Calculated properties

Calculations on a (100) slab of tetragonal ZnNiCaP2 (I-4m2) (3.9-Å-thick slab) with DFT-PBE (remark: doubtful: it includes the strain energy of another functional's geometry) yield a surface energy of 0.7 J/m2.